Relaxed structures from a DFT study of the aqueous equilibrium [Fe(H2O)6]³⁺ + C6H8N3O2⁻ ⇌ [Fe(C6H9N3O2)(OH)(H2O)3]²⁺ + 2 H2O; ligand, in any protonation state: L-histidinate

They can include metastable forms and fragments. Learned potentials proposed many of the starting structures.

A dissolved species (6 C, 1 Fe, 14 H, 3 N and 5 O atoms, charge +2, sextet), relaxed in B3LYP-D4 in a continuum of water:
29
pbc="F F F"
Fe 0.124 -0.865 -0.848
N 1.269 0.918 -1.045
C 1.835 1.166 0.297
C 0.811 1.89 1.182
C -0.501 1.183 1.382
C -1.476 1.462 2.307
N -2.517 0.596 2.049
C -2.186 -0.182 1.012
N -0.966 0.145 0.58
C 2.239 -0.192 0.893
O 1.606 -1.216 0.387
O 3.065 -0.278 1.793
H 2.012 0.744 -1.729
H 0.732 1.723 -1.383
H 2.735 1.794 0.234
H 1.27 2.089 2.161
H 0.625 2.875 0.721
H -1.515 2.195 3.107
H -2.821 -0.964 0.602
O 1.089 -1.839 -2.423
O -0.885 -2.65 -0.407
O -1.247 -0.3 -2.324
H -3.396 0.548 2.562
H 0.56 -2.28 -3.11
H 1.806 -2.452 -2.186
H -0.634 -3.425 -0.94
H -0.898 -2.946 0.52
H -0.941 -0.224 -3.244
H -1.794 0.485 -2.151

A dissolved species (6 C, 1 Fe, 16 H, 3 N and 6 O atoms, charge +2, sextet), relaxed in B3LYP-D4 in a continuum of water:
32
pbc="F F F"
Fe -1.698 0.168 -0.523
N 2.836 0.966 1.393
C 1.956 1.22 0.216
C 1.926 0.008 -0.732
C 1.187 -1.175 -0.187
C 1.707 -2.352 0.29
N 0.634 -3.113 0.697
C -0.492 -2.417 0.479
N -0.2 -1.233 -0.056
C 0.55 1.584 0.696
O -0.321 1.648 -0.242
O 0.313 1.73 1.902
H 2.821 1.76 2.048
H 2.54 0.132 1.921
H 2.377 2.086 -0.316
H 2.96 -0.288 -0.957
H 1.473 0.343 -1.674
H 2.733 -2.703 0.361
H -1.489 -2.784 0.708
O -3.012 1.827 -0.91
O -2.114 0.4 1.574
O -1.099 0.149 -2.558
O -3.079 -1.023 -0.794
H -0.576 0.915 -2.851
H -2.977 0.805 1.763
H -3.651 1.703 -1.632
H -3.98 -0.834 -0.486
H -2.567 2.673 -1.083
H -1.813 0.04 -3.208
H -1.436 0.995 1.969
H 0.679 -4.05 1.095
H 3.811 0.82 1.098

A dissolved species (6 C, 1 Fe, 18 H, 3 N and 7 O atoms, charge +2, sextet), relaxed in B3LYP-D4 in a continuum of water:
35
pbc="F F F"
Fe 0.144 -1.59 -1.267
N 2.049 0.686 0.592
C 1.52 0.198 1.895
C 0.65 1.27 2.576
C -0.548 1.689 1.792
C -0.765 2.805 1.027
N -2.021 2.674 0.475
C -2.571 1.527 0.872
N -1.694 0.92 1.671
C 0.804 -1.156 1.724
O 0.886 -1.723 0.574
O 0.228 -1.635 2.703
H 1.287 0.698 -0.17
H 2.452 1.626 0.69
H 2.382 0.008 2.551
H 0.346 0.877 3.556
H 1.272 2.157 2.756
H -0.131 3.666 0.835
H -3.558 1.158 0.603
O -1.872 -1.617 -0.497
O 0.141 -3.446 -1.564
O -0.729 -1.367 -3.289
O 0.127 0.342 -1.211
O 2.143 -1.462 -2.121
H -0.561 -2.097 -3.908
H 0.127 0.865 -2.025
H -2.356 -2.433 -0.705
H 2.366 -2.175 -2.742
H 0.009 -3.825 -2.445
H -1.86 0.021 2.125
H -0.497 -0.558 -3.773
H 2.332 -0.632 -2.588
H -2.474 3.349 -0.143
H -2.428 -0.888 -0.817
H 2.797 0.071 0.25

A dissolved species (6 C, 1 Fe, 16 H, 3 N and 6 O atoms, charge +2, sextet), relaxed in B3LYP-D4 in a continuum of water:
32
pbc="F F F"
Fe 0.558 -2.185 -1.406
N 1.213 1.175 2.012
C 0.149 0.134 1.915
C -1.256 0.754 1.933
C -1.545 1.676 0.789
C -1.556 1.475 -0.569
N -1.876 2.686 -1.145
C -2.06 3.608 -0.2
N -1.859 3.012 0.976
C 0.394 -0.728 0.685
O -0.386 -1.7 0.472
O 1.331 -0.467 -0.109
H 2.148 0.749 2.074
H 1.222 1.801 1.193
H 0.253 -0.51 2.8
H -1.973 -0.079 1.937
H -1.389 1.296 2.881
H -1.352 0.589 -1.169
H -2.326 4.65 -0.357
O 2.238 -2.002 -2.708
O -0.204 -3.835 -1.801
O -0.439 -1.013 -2.472
O 2.059 -3.226 -0.142
H 1.082 1.756 2.853
H -1.964 2.86 -2.147
H -1.934 3.48 1.88
H 3.119 -2.024 -2.299
H 2.223 -1.216 -3.279
H 0.057 -4.603 -1.269
H -1.187 -1.418 -2.938
H 2.807 -2.682 0.156
H 2.455 -4.014 -0.548

A dissolved species (6 C, 1 Fe, 16 H, 3 N and 6 O atoms, charge +2, sextet), relaxed in B3LYP-D4 in a continuum of water:
32
pbc="F F F"
Fe -1.666 0.232 -0.596
N 2.885 0.874 1.337
C 2.032 1.119 0.139
C 1.948 -0.132 -0.753
C 1.14 -1.248 -0.166
C 1.592 -2.43 0.366
N 0.477 -3.113 0.795
C -0.609 -2.368 0.534
N -0.249 -1.226 -0.047
C 0.643 1.578 0.583
O -0.213 1.646 -0.37
O 0.4 1.794 1.777
H 2.899 1.694 1.96
H 2.545 0.077 1.896
H 2.504 1.936 -0.427
H 2.967 -0.493 -0.95
H 1.525 0.183 -1.716
H 2.597 -2.831 0.463
H -1.626 -2.672 0.768
O -2.863 1.95 -1.09
O -2.085 0.571 1.488
O -1.054 0.107 -2.621
O -3.109 -0.891 -0.832
H -0.523 0.854 -2.945
H -2.928 1.024 1.653
H -3.817 1.866 -0.927
H -4.002 -0.644 -0.544
H -2.586 2.777 -0.66
H -1.767 -0.022 -3.269
H -1.38 1.149 1.861
H 0.468 -4.034 1.231
H 3.856 0.671 1.062

A dissolved species (6 C, 1 Fe, 18 H, 3 N and 7 O atoms, charge +2, sextet), relaxed in B3LYP-D4 in a continuum of water:
35
pbc="F F F"
Fe 1.104 -0.991 1.932
N -3.087 0.274 -1.357
C -2.037 -0.709 -0.961
C -0.988 -0.886 -2.078
C -0.168 0.331 -2.361
C -0.328 1.293 -3.326
N 0.672 2.22 -3.133
C 1.423 1.851 -2.091
N 0.932 0.714 -1.607
C -1.386 -0.265 0.35
O -0.611 -1.139 0.859
O -1.594 0.88 0.785
H -2.7 1.219 -1.493
H -3.818 0.351 -0.637
H -2.543 -1.671 -0.801
H -0.338 -1.721 -1.783
H -1.51 -1.185 -2.998
H -1.061 1.384 -4.123
H 2.291 2.385 -1.712
O 0.624 1.133 2.263
O 2.184 -0.421 0.45
O -0.082 -1.072 3.794
O 1.368 -2.841 2.005
O 2.715 -0.604 3.332
H -3.546 -0.01 -2.235
H 0.83 3.055 -3.697
H 1.383 0.198 -0.782
H 1.255 1.72 1.816
H -0.243 1.262 1.798
H 2.772 -1.117 0.119
H -0.635 -1.868 3.865
H -0.682 -0.323 3.939
H 2.122 -3.164 2.522
H 3.264 0.164 3.103
H 2.414 -0.448 4.243

A dissolved species (6 C, 1 Fe, 16 H, 3 N and 6 O atoms, charge +2, sextet), relaxed in B3LYP-D4 in a continuum of water:
32
pbc="F F F"
Fe 1.773 0.885 -1.802
N -2.981 -1.243 -0.212
C -2.225 0.001 -0.534
C -2.016 0.871 0.721
C -1.171 0.247 1.783
C -1.542 -0.448 2.907
N -0.379 -0.838 3.535
C 0.672 -0.405 2.833
N 0.217 0.252 1.769
C -0.912 -0.365 -1.227
O -0.222 0.643 -1.599
O -0.596 -1.558 -1.369
H -3.886 -1.019 0.227
H -2.462 -1.858 0.431
H -2.838 0.57 -1.247
H -1.57 1.819 0.39
H -3.003 1.103 1.144
H -2.525 -0.685 3.302
H 1.717 -0.558 3.092
O 1.74 2.147 -3.144
O 1.786 -1.103 -2.405
O 1.943 1.328 0.01
O 3.923 0.706 -1.933
H -3.174 -1.791 -1.061
H -0.32 -1.368 4.404
H 0.859 0.713 1.062
H 0.946 -1.528 -2.066
H 2.315 2.926 -3.076
H 2.537 -1.65 -2.12
H 2.796 1.647 0.342
H 4.333 0.056 -1.337
H 4.268 0.503 -2.819

A dissolved species (6 C, 1 Fe, 16 H, 3 N and 6 O atoms, charge +2, sextet), relaxed in B3LYP-D4 in a continuum of water:
32
pbc="F F F"
Fe 1.13 0.018 -1.38
N -2.132 -1.349 2.135
C -1.988 -0.961 0.702
C -1.911 0.568 0.541
C -0.633 1.174 1.03
C -0.43 1.92 2.165
N 0.911 2.23 2.19
C 1.497 1.686 1.113
N 0.594 1.034 0.383
C -0.757 -1.647 0.108
O -0.447 -1.237 -1.066
O -0.115 -2.475 0.767
H -3.011 -0.986 2.529
H -2.136 -2.373 2.246
H -2.881 -1.335 0.181
H -2.058 0.788 -0.525
H -2.753 1.02 1.084
H -1.122 2.254 2.933
H 2.555 1.778 0.883
O 1.444 -1.246 -3.093
O 2.256 -1.395 -0.213
O -0.182 1.242 -2.51
O 2.619 1.017 -1.812
H -1.358 -0.986 2.712
H 1.386 2.783 2.902
H 0.683 -1.798 -3.34
H 1.729 -0.797 -3.906
H 1.635 -2.052 0.179
H 2.906 -1.903 -0.726
H -1.041 0.843 -2.729
H 0.18 1.586 -3.344
H 3.432 0.6 -2.139

A dissolved species (6 C, 1 Fe, 18 H, 3 N and 7 O atoms, charge +2, sextet), relaxed in B3LYP-D4 in a continuum of water:
35
pbc="F F F"
Fe 0.173 -2.107 1.184
N -0.99 2.402 0.759
C -1.835 1.531 -0.111
C -1.412 1.668 -1.591
C 0.058 1.539 -1.851
C 0.937 2.549 -2.174
N 2.169 1.953 -2.303
C 2.024 0.632 -2.061
N 0.76 0.347 -1.786
C -1.76 0.083 0.37
O -0.716 -0.243 1.026
O -2.689 -0.682 0.053
H -1.33 2.406 1.73
H -0.998 3.376 0.424
H -2.87 1.877 -0.004
H -1.739 2.658 -1.94
H -1.981 0.918 -2.161
H 0.784 3.615 -2.325
H 2.847 -0.079 -2.095
O -1.768 -2.886 1.137
O 2.039 -1.055 1.226
O -0.013 -1.725 3.271
O 0.276 -2.029 -0.861
O 0.943 -3.763 1.446
H -0.011 2.082 0.778
H 3.04 2.42 -2.55
H -1.866 -3.711 0.634
H -2.313 -2.182 0.673
H 2.395 -0.898 2.117
H 2.008 -0.182 0.797
H 0.654 -2.138 3.845
H -0.062 -0.79 3.535
H 0.909 -2.641 -1.269
H 0.433 -1.078 -1.279
H 1.904 -3.869 1.358

A dissolved species with 12 outer waters (6 C, 1 Fe, 42 H, 3 N and 19 O atoms, charge +2, sextet), relaxed in B3LYP-D4 in a continuum of water:
71
pbc="F F F"
Fe 1.57 -0.69 1.433
N -2.624 -0.158 -2.059
C -1.283 -0.731 -1.808
C -0.24 -0.342 -2.88
C 0.255 1.063 -2.779
C -0.131 2.189 -3.461
N 0.599 3.242 -2.957
C 1.407 2.791 -1.996
N 1.22 1.477 -1.869
C -0.783 -0.292 -0.437
O 0.171 -0.996 0.003
O -1.249 0.737 0.097
H -2.624 0.867 -1.976
H -3.269 -0.55 -1.335
H -1.394 -1.822 -1.817
H 0.601 -1.041 -2.78
H -0.681 -0.499 -3.874
H -0.858 2.313 -4.259
H 2.102 3.388 -1.412
O 0.703 1.303 1.86
O 2.697 0.272 0.164
O 0.089 -1.371 2.81
O 2.231 -2.465 1.132
O 2.818 -0.337 3.076
H -2.978 -0.42 -3.011
H 0.545 4.234 -3.278
H 1.742 0.901 -1.16
H 1.342 1.99 1.537
H -0.088 1.321 1.264
H 3.362 -0.301 -0.247
H -0.55 -1.977 2.355
H -0.504 -0.74 3.306
H 2.885 -2.787 1.77
H 3.479 0.355 2.913
H 2.406 -0.132 3.973
O 1.776 0.264 5.415
H 1.216 -0.45 5.757
H 1.153 0.995 5.185
O -3.335 0.661 1.914
H -2.617 0.828 1.266
H -3.877 1.465 1.917
O 0.312 -4.276 0.369
H 0.357 -4.21 -0.612
H 1.025 -3.662 0.679
O -3.8 -1.514 0.148
H -3.07 -2.069 0.505
H -3.86 -0.782 0.796
O -1.737 -2.954 1.475
H -1.048 -3.501 1.001
H -2.187 -3.573 2.07
O 2.801 2.8 0.974
H 3.41 2.929 1.717
H 3.002 1.892 0.623
O 0.501 5.894 -3.793
H -0.355 6.327 -3.642
H 0.668 6.007 -4.743
O -1.731 0.113 4.128
H -2.358 0.35 3.406
H -1.263 0.946 4.344
O 0.102 2.165 4.402
H 0.328 1.996 3.456
H 0.112 3.126 4.525
O 2.97 -2.577 -1.486
H 2.771 -2.564 -0.513
H 3.776 -3.108 -1.573
O 0.702 -3.852 -2.369
H 1.562 -3.411 -2.155
H 0.943 -4.645 -2.871
O -3.485 -0.96 -4.614
H -4.438 -1.127 -4.688
H -3.296 -0.314 -5.313

A dissolved species with 12 outer waters (6 C, 1 Fe, 40 H, 3 N and 18 O atoms, charge +2, sextet), relaxed in B3LYP-D4 in a continuum of water:
68
pbc="F F F"
Fe -0.242 -0.225 -0.42
N 4.195 0.115 1.764
C 3.511 0.435 0.482
C 3.384 -0.793 -0.43
C 2.485 -1.874 0.078
C 2.847 -3.115 0.539
N 1.68 -3.745 0.909
C 0.654 -2.91 0.678
N 1.101 -1.763 0.174
C 2.173 1.115 0.77
O 1.342 1.103 -0.204
O 1.956 1.643 1.87
H 4.343 0.969 2.316
H 3.648 -0.557 2.379
H 4.132 1.183 -0.036
H 4.388 -1.215 -0.583
H 3.037 -0.434 -1.408
H 3.821 -3.588 0.632
H -0.385 -3.156 0.873
O -1.395 1.42 -0.95
O -0.638 0.281 1.627
O 0.355 -0.441 -2.42
O -1.684 -1.4 -0.478
H 0.819 0.358 -2.765
H -1.605 0.524 1.773
H -2.09 1.252 -1.643
H -2.595 -1.044 -0.383
H -0.937 2.278 -1.181
H -0.385 -0.651 -3.051
H -0.098 1.037 1.923
H 1.599 -4.685 1.292
H 5.119 -0.298 1.587
O -4.279 2.727 -4.393
H -3.851 3.585 -4.243
H -5.225 2.902 -4.266
O -1.746 -1.149 -3.946
H -1.881 -2.031 -3.507
H -1.641 -1.323 -4.893
O -0.152 3.721 -1.485
H 0.192 3.881 -0.574
H 0.601 3.368 -1.997
O -1.872 -3.304 -2.338
H -1.805 -2.662 -1.577
H -2.72 -3.757 -2.216
O 1.715 1.933 -2.768
H 1.896 1.696 -1.833
H 2.58 1.996 -3.201
O -0.595 -0.413 6
H -1.554 -0.276 6.052
H -0.217 0.468 6.148
O 0.593 4.056 1.178
H 0.97 3.212 1.506
H -0.222 4.179 1.688
O -3.29 0.778 -2.724
H -2.837 0.105 -3.283
H -3.653 1.468 -3.329
O 2.913 -1.546 3.537
H 3.162 -2.465 3.354
H 1.917 -1.546 3.539
O -4.221 -0.224 -0.388
H -4.061 0.162 -1.285
H -5.032 -0.75 -0.452
O 0.217 -1.545 3.591
H -0.087 -1.127 4.428
H -0.116 -0.959 2.878
O -3.199 0.791 1.95
H -3.633 0.496 1.113
H -3.401 1.737 2.022
